- Pt2GdGe2 (space group P4/nmm): DFT (r2SCAN) net magnetization 1.45 μ_B/atom
- Al6Ga2Fe, film, in (10-10) orientation,, ~12 Å thick, indexed on the ordered crystal's axes: DFT (r2SCAN) net magnetization 0.14 μ_B/atom
- FeCu4SeS3 (space group Cm): DFT (r2SCAN) net magnetization 0.44 μ_B/atom
- CoAuNa2O4 (space group Amm2): DFT (PBEsol) (remark: not the ground state) net magnetization 0.25 μ_B/atom
- Fe4Pt3Ni (space group P4/mmm), (110) surface, 9.4 Å film: SOGGA net magnetization 1.69 μ_B/atom
- Ni2PtCo (space group I-4m2): PBEsol+SOC net magnetization 0.83 μ_B/atom
- NiNbSi2 (space group P4/nmm), (100) facet, d_slab = 8.9 Å: WC net magnetization 0.00 μ_B/atom
- ZnCo2Y (space group R3m), (11-20) facet, d_slab = 6.0 Å: DFT (PBEsol) net magnetization 0.55 μ_B/atom
- NiPd2Co2 (space group I4mm), (110) facet, d_slab = 3.7 Å: DFT (PBEsol) net magnetization 1.05 μ_B/atom
- NiMn3 (space group I4/mmm), (100) facet, d_slab = 3.5 Å: PBEsol+SOC net magnetization 3.14 μ_B/atom
- AlCu3Ti2 (space group Cmmm), (100) facet, d_slab = 4.1 Å: BEEF-vdW net magnetization 0.42 μ_B/atom
- Heusler InAg2Er: DFT (PBEsol) net magnetization 0.65 μ_B/atom
- PtCo2Mo, film, in (100) orientation,, thickness ≈ 7 Å: DFT (PBEsol) net magnetization 0.42 μ_B/atom
- AuMn2N (space group R-3m): PBEsol+SOC net magnetization 1.13 μ_B/atom
- TaRh3, (111) film, about 11 Å thick, with Co for the outermost Rh: DFT (r2SCAN) net magnetization 0.43 μ_B/atom
- Cr8Mn3Si5 (space group Pm-3m): DFT (PBEsol) (remark: doubtful) net magnetization 0.25 μ_B/atom